Computed values

With ωB97X-D3(BJ), we obtain for gaseous MoCp(OMe)2⁻ (triplet, anion of: (cyclopentadienyl)dimethoxomolybdenum) a Hirshfeld partial charge on molybdenum of 0.40 e, a Hirshfeld charge on the Cp ligand of -0.55 e, a min. Hirshfeld charge, single OCH3 ligand of -0.45 e, a most positive Hirshfeld partial charge on a single methoxide ligand of -0.40 e, a Hirshfeld Nα − Nβ for the Mo atom of 1.55 and a cyclopentadienyl ligand spin population from Hirshfeld analysis of 0.24.
Calculations on gaseous MoO2Cl(NEtMe) (name: chloro(ethylmethylamido)dioxomolybdenum) with ωB97X-D3(BJ) yield a Hirshfeld partial charge on molybdenum of 0.87 e, a Hirshfeld charge q(O) per atom of -0.36 e, a Hirshfeld partial charge on chlorine of -0.22 e and a Hirshfeld charge of the ethylmethylamido group of 0.06 e.
Calculations on gaseous MoSF2 (name: difluorosulfidomolybdenum) with ωB97X-D3(BJ) yield a Hirshfeld partial charge on molybdenum of 0.74 e, a Hirshfeld partial charge on sulfur of -0.20 e, a Hirshfeld charge q(F) per atom of -0.27 e, a Hirshfeld Nα − Nβ for the Mo atom of 1.99, a Hirshfeld Nα − Nβ for the S atom of -0.15 and a Hirshfeld ρs per F atom of 0.08.
With ωB97X-D3(BJ), we obtain for gaseous Mo(CO)(PH3)⁻ (doublet, rearranged, anion of: carbonyl(phosphine)molybdenum) a Hirshfeld partial charge on molybdenum of 0.09 e and a Hirshfeld Nα − Nβ for the Mo atom of 1.01.
Calculations on gaseous MoCpMe(CO) (name: carbonyl(cyclopentadienyl)(methyl)molybdenum) with ωB97X-D3(BJ) (remark: a ground state's spin is unsure) yield a Hirshfeld partial charge on molybdenum of 0.45 e, a Hirshfeld charge on the Cp ligand of -0.05 e, a q_Hirshfeld(CH₃) of -0.25 e, a Hirshfeld charge of the carbonyl ligand of -0.15 e, a Hirshfeld Nα − Nβ for the Mo atom of 1.57 and a cyclopentadienyl ligand spin population from Hirshfeld analysis of 0.16.
With ωB97X-D3(BJ), we obtain for gaseous Mo(OMe)4 (name: tetramethoxomolybdenum) (remark: a ground state's spin is unsure) a Hirshfeld partial charge on molybdenum of 0.72 e and a Hirshfeld fragment charge of each methoxido ligand of -0.18 e.
With ωB97X-D3(BJ), we obtain for gaseous MoO(NH2)⁻ (triplet, anion of: amidooxomolybdenum) a Hirshfeld partial charge on molybdenum of -0.17 e, a Hirshfeld partial charge on oxygen of -0.51 e, a net Hirshfeld charge on the amido (NH2) group of -0.32 e, a Hirshfeld Nα − Nβ for the Mo atom of 2.00, a Hirshfeld Nα − Nβ for the O atom of -0.02 and an amido ligand spin population (Hirshfeld) of 0.02.
Calculations on gaseous Mo(dmae)2⁺ (quartet, cation of: bis(2-dimethylaminoethoxo)molybdenum) with ωB97X-D3(BJ) yield a Hirshfeld partial charge on molybdenum of 0.67 e, a Hirshfeld charge on each 2-dimethylaminoethoxo ligand of 0.17 e, a Hirshfeld Nα − Nβ for the Mo atom of 2.62 and a Hirshfeld spin population on each 2-dimethylaminoethoxo ligand of 0.19.
With ωB97X-D3(BJ), we obtain for gaseous MoFCl⁺ (quartet, cation of: chlorofluoromolybdenum) a Hirshfeld partial charge on molybdenum of 1.08 e, a Hirshfeld partial charge on fluorine of -0.13 e, a Hirshfeld partial charge on chlorine of 0.06 e, a Hirshfeld Nα − Nβ for the Mo atom of 2.89, a Hirshfeld Nα − Nβ for the F atom of 0.06 and a Hirshfeld Nα − Nβ for the Cl atom of 0.05.
With ωB97X-D3(BJ), we obtain for gaseous Mo(NtBu)(NMe2)2⁺ (doublet, cation of: (tert-butylimido)bis(dimethylamido)molybdenum) a Hirshfeld partial charge on molybdenum of 0.78 e, a q_Hirshfeld(NtBu) of 0.02 e, a sum of Hirshfeld atomic charges within each NMe2 ligand of 0.10 e, a Hirshfeld Nα − Nβ for the Mo atom of 1.05, a spin population on the N-t-Bu fragment from Hirshfeld analysis of -0.02 and a Hirshfeld spin population of each N(CH₃)₂ group of -0.01.
Calculations on gaseous MoCl2(CO)3⁻ (doublet, anion of: tricarbonyldichloromolybdenum) with ωB97X-D3(BJ) yield a Hirshfeld partial charge on molybdenum of 0.32 e, a minimum Hirshfeld atomic charge q(Cl) of -0.40 e, a most positive Cl net atomic charge by Hirshfeld partitioning of -0.38 e, a lowest sum of C and O Hirshfeld charges within one carbonyl ligand of -0.21 e, a highest q_Hirshfeld among the carbonyl ligands of -0.15 e and a Hirshfeld Nα − Nβ for the Mo atom of 0.56.
With ωB97X-D3(BJ), we obtain for gaseous Mo(OMe)⁻ (quintet, anion of: methoxomolybdenum) a Hirshfeld partial charge on molybdenum of -0.55 e, a q_Hirshfeld(OMe) of -0.45 e, a Hirshfeld Nα − Nβ for the Mo atom of 3.87 and a Hirshfeld spin population on the methoxo ligand of 0.14.
With ωB97X-D3(BJ), we obtain for gaseous MoO2Cl2⁻ (doublet, anion of: dichlorodioxomolybdenum) a Hirshfeld partial charge on molybdenum of 0.64 e, a Hirshfeld charge q(O) per atom of -0.46 e, a Hirshfeld charge q(Cl) per atom of -0.37 e, a Hirshfeld Nα − Nβ for the Mo atom of 0.79, a Hirshfeld ρs per O atom of 0.03 and a Hirshfeld ρs per Cl atom of 0.07.
With ωB97X-D3(BJ), we obtain for gaseous MoBr5⁺ (singlet, cation of: molybdenum pentabromide) (remark: a ground state's spin is unsure) a Hirshfeld partial charge on molybdenum of 0.63 e, a minimum Hirshfeld atomic charge q(Br) of 0.05 e and a most positive Br net atomic charge by Hirshfeld partitioning of 0.16 e.
With ωB97X-D3(BJ), we obtain for gaseous MoMe(CO)3⁻ (singlet, anion of: tricarbonyl(methyl)molybdenum) a Hirshfeld partial charge on molybdenum of 0.32 e, a q_Hirshfeld(CH₃) of -0.39 e and a stockholder (Hirshfeld) charge on each carbon monoxide ligand of -0.31 e.
With ωB97X-D3(BJ), we obtain for gaseous Mo(OAc)2⁻ (sextet, anion of: bis(acetato)molybdenum) (remark: a ground state's spin is unsure) a Hirshfeld partial charge on molybdenum of 0.18 e, a Hirshfeld charge on each acetato ligand of -0.59 e, a Hirshfeld Nα − Nβ for the Mo atom of 4.66 and a Hirshfeld spin population on each acetato ligand of 0.17.
With ωB97X-D3(BJ), we obtain for gaseous MoCl4(NH2) (name: amidotetrachloromolybdenum) a Hirshfeld partial charge on molybdenum of 0.70 e, a minimum Hirshfeld atomic charge q(Cl) of -0.21 e, a most positive Cl net atomic charge by Hirshfeld partitioning of -0.14 e, a net Hirshfeld charge on the amido (NH2) group of 0.00 e, a Hirshfeld Nα − Nβ for the Mo atom of 0.80 and a lowest spin population on an individual chlorine atom from Hirshfeld analysis of 0.01.
With ωB97X-D3(BJ), we obtain for gaseous MoMe(CO)⁻ (quintet, anion of: carbonyl(methyl)molybdenum) (remark: a ground state's spin is unsure) a Hirshfeld partial charge on molybdenum of 0.03 e, a q_Hirshfeld(CH₃) of -0.48 e, a Hirshfeld charge of the carbonyl ligand of -0.54 e, a Hirshfeld Nα − Nβ for the Mo atom of 3.85, a methyl Hirshfeld spin population of 0.11 and a Hirshfeld spin population of the CO ligand of 0.04.
With ωB97X-D3(BJ), we obtain for gaseous MoF5(SH) (name: pentafluoro(sulfanyl)molybdenum) a Hirshfeld partial charge on molybdenum of 1.02 e, a minimum Hirshfeld atomic charge q(F) of -0.22 e, a most positive F net atomic charge by Hirshfeld partitioning of -0.18 e and a Hirshfeld charge of the sulfanyl group of 0.00 e.
Calculations on gaseous MoCp(OH)⁻ (doublet, anion of: (cyclopentadienyl)(hydroxo)molybdenum) with ωB97X-D3(BJ) yield a Hirshfeld partial charge on molybdenum of 0.04 e, a Hirshfeld charge on the Cp ligand of -0.71 e, a sum of Hirshfeld atomic charges over the OH ligand of -0.34 e, a Hirshfeld Nα − Nβ for the Mo atom of 0.87, a cyclopentadienyl ligand spin population from Hirshfeld analysis of 0.13 and a Hirshfeld spin population of the OH ligand of 0.00.
With ωB97X-D3(BJ), we obtain for gaseous Mo(CO)2(N2) (name: dicarbonyl(dinitrogen)molybdenum) a Hirshfeld partial charge on molybdenum of 0.48 e, a stockholder (Hirshfeld) charge on each carbon monoxide ligand of -0.21 e and a Hirshfeld charge on the dinitrogen ligand of -0.07 e.
With ωB97X-D3(BJ), we obtain for gaseous MoO2H⁻ (triplet, anion of: hydridodioxomolybdenum) a Hirshfeld partial charge on molybdenum of 0.34 e, a Hirshfeld charge q(O) per atom of -0.55 e, a Hirshfeld partial charge on hydrogen of -0.24 e, a Hirshfeld Nα − Nβ for the Mo atom of 1.90, a Hirshfeld ρs per O atom of 0.04 and a Hirshfeld Nα − Nβ for the H atom of 0.03.
Calculations on gaseous Mo(C2H4)(CO)2 (name: dicarbonyl(ethylene)molybdenum) with ωB97X-D3(BJ) yield a Hirshfeld partial charge on molybdenum of 0.51 e, a Hirshfeld group charge of the ethene (C2H4) moiety of -0.14 e and a stockholder (Hirshfeld) charge on each carbon monoxide ligand of -0.18 e.
Calculations on gaseous Mo(cod)(CO)3⁻ (doublet, anion of: tricarbonyl(1,5-cyclooctadiene)molybdenum) with ωB97X-D3(BJ) yield a Hirshfeld partial charge on molybdenum of 0.26 e, a Hirshfeld charge on the 1,5-cyclooctadiene ligand of -0.51 e, a lowest sum of C and O Hirshfeld charges within one carbonyl ligand of -0.27 e, a highest q_Hirshfeld among the carbonyl ligands of -0.22 e, a Hirshfeld Nα − Nβ for the Mo atom of 0.32 and a Hirshfeld spin population on the 1,5-cyclooctadiene ligand of 0.34.
Calculations on gaseous Mo(CO)3(PF3)⁺ (doublet, cation of: tricarbonyl(trifluorophosphine)molybdenum) with ωB97X-D3(BJ) yield a Hirshfeld partial charge on molybdenum of 0.54 e, a lowest sum of C and O Hirshfeld charges within one carbonyl ligand of 0.05 e, a highest q_Hirshfeld among the carbonyl ligands of 0.09 e, a Hirshfeld charge of the trifluorophosphine ligand of 0.22 e, a Hirshfeld Nα − Nβ for the Mo atom of 0.77 and a minimum Hirshfeld spin population of an individual coordinated CO of 0.03.
With ωB97X-D3(BJ), we obtain for gaseous Mo(iPrCp)2⁻ (doublet, anion of: bis(isopropylcyclopentadienyl)molybdenum) a Hirshfeld partial charge on molybdenum of 0.30 e, a Hirshfeld charge on each isopropylcyclopentadienyl ligand of -0.65 e, a Hirshfeld Nα − Nβ for the Mo atom of 0.83 and a Hirshfeld spin population on each isopropylcyclopentadienyl ligand of 0.08.
Calculations on gaseous Mo(allyl)3 (name: tris(allyl)molybdenum) with ωB97X-D3(BJ) yield a Hirshfeld partial charge on molybdenum of 0.52 e, a least positive Hirshfeld charge on one allyl ligand of -0.21 e, a most positive Hirshfeld charge on one allyl ligand of -0.12 e, a Hirshfeld Nα − Nβ for the Mo atom of 0.81, a lowest Hirshfeld spin population on one allyl ligand of 0.04 and a highest Hirshfeld spin population on one allyl ligand of 0.1.
Calculations on gaseous MoOF2⁺ (doublet, cation of: difluorooxomolybdenum) with ωB97X-D3(BJ) yield a Hirshfeld partial charge on molybdenum of 1.36 e, a Hirshfeld partial charge on oxygen of -0.13 e, a Hirshfeld charge q(F) per atom of -0.12 e, a Hirshfeld Nα − Nβ for the Mo atom of 0.93, a Hirshfeld Nα − Nβ for the O atom of -0.01 and a Hirshfeld ρs per F atom of 0.04.
With ωB97X-D3(BJ), we obtain for gaseous MoCpBr2⁻ (triplet, anion of: dibromo(cyclopentadienyl)molybdenum) a Hirshfeld partial charge on molybdenum of 0.27 e, a Hirshfeld charge on the Cp ligand of -0.41 e, a Hirshfeld charge q(Br) per atom of -0.43 e, a Hirshfeld Nα − Nβ for the Mo atom of 1.59, a cyclopentadienyl ligand spin population from Hirshfeld analysis of 0.20 and a Hirshfeld ρs per Br atom of 0.10.
Calculations on gaseous MoCl4(NMe2)⁻ (triplet, anion of: tetrachloro(dimethylamido)molybdenum) with ωB97X-D3(BJ) yield a Hirshfeld partial charge on molybdenum of 0.56 e, a minimum Hirshfeld atomic charge q(Cl) of -0.38 e, a most positive Cl net atomic charge by Hirshfeld partitioning of -0.34 e, a Hirshfeld (stockholder) charge on the dimethylamido moiety of -0.11 e, a Hirshfeld Nα − Nβ for the Mo atom of 1.68 and a lowest spin population on an individual chlorine atom from Hirshfeld analysis of 0.07.
With ωB97X-D3(BJ), we obtain for gaseous MoOI2 (name: diiodooxomolybdenum) a Hirshfeld partial charge on molybdenum of 0.60 e, a Hirshfeld partial charge on oxygen of -0.28 e, a Hirshfeld charge q(I) per atom of -0.16 e, a Hirshfeld Nα − Nβ for the Mo atom of 1.84, a Hirshfeld Nα − Nβ for the O atom of -0.06 and a Hirshfeld ρs per I atom of 0.11.
With ωB97X-D3(BJ), we obtain for gaseous MoMe3⁺ (triplet, cation of: trimethylmolybdenum) a Hirshfeld partial charge on molybdenum of 0.92 e, a Hirshfeld charge q of the least positively charged methyl ligand of 0.00 e, a Hirshfeld charge per methyl ligand (most positive value) of 0.07 e, a Hirshfeld Nα − Nβ for the Mo atom of 1.84, a lowest Hirshfeld spin population among the CH3 ligands of 0.04 and a highest Hirshfeld spin population on one methyl ligand of 0.06.